First-principles data

| Crystal | Space group | System | Functional | Remark | Result |
|---|---|---|---|---|---|
| monoclinic Ta₉Nb₂ | C2/m | (100) slab, 7.7 Å thick | DFT (PBEsol) | - | average DOS within approximately ±0.2 eV of the Fermi level 1.201 states/eV per atom |
| hexagonal ScCuIn | P6₃/mmc | (112̄0) slab, 9.0 Å thick | BEEF-vdW | - | average DOS within approximately ±0.2 eV of the Fermi level 0.913 states/eV per atom |
| tetragonal YbNi₂Ge₂ | I4/mmm | - | HSE06 hybrid DFT | - | average DOS within approximately ±0.2 eV of the Fermi level 0.490 states/eV per atom |
| Zr2BiO2 | I4/mmm | (101) surface, 10.6 Å film | DFT-LDA | - | average DOS within approximately ±0.2 eV of the Fermi level 0.418 states/eV per atom |
| tetragonal GdPtSi | I4₁md | (110) slab, 11.6 Å thick | r2SCAN meta-GGA | - | average DOS within approximately ±0.2 eV of the Fermi level 0.530 states/eV per atom; spin polarisation near the Fermi level 9.89 %; maximum spin magnetic moment on a single atom 6.841 μB |
| tetragonal TaPd₈ | I4/mmm | (100) slab, 4.1 Å thick | HSE06 hybrid DFT | - | average DOS within approximately ±0.2 eV of the Fermi level 0.443 states/eV per atom |
| orthorhombic ScHfZr₂ | Pnma | (001) slab, 19.2 Å thick | DFT (PBEsol) | - | average DOS within approximately ±0.2 eV of the Fermi level 0.989 states/eV per atom |
| tetragonal YFe₂BSi | I4mm | (100) slab, 7.4 Å thick | DFT-LDA | - | average DOS within approximately ±0.2 eV of the Fermi level 0.858 states/eV per atom; spin polarisation near the Fermi level -30.01 %; maximum spin magnetic moment on a single atom 2.158 μB |
| Fe₇Ni₂ | - | thin film exposing the (0001) face, ~7 Å slab cut parallel to {111} of the cubic parent structure, with Co occupying the outermost Fe sites | HSE06 hybrid DFT | - | average DOS within approximately ±0.2 eV of the Fermi level 0.285 states/eV per atom; spin polarisation near the Fermi level -3.64 %; maximum spin magnetic moment on a single atom 3.276 μB |
| orthorhombic LaSc₂Ga₄ | Immm | (001) slab, 8.8 Å thick | SG4 | - | average DOS within approximately ±0.2 eV of the Fermi level 0.551 states/eV per atom |
| tetragonal CaCu₂P₂ | P4/nmm | (100) slab, 4.0 Å thick | BEEF-vdW | - | average DOS within approximately ±0.2 eV of the Fermi level 0.440 states/eV per atom |
| tetragonal PtTe | P4₂/mmc | (101) slab, 13.6 Å thick | optB88-vdW | doubtful | average DOS within approximately ±0.2 eV of the Fermi level 0.090 states/eV per atom |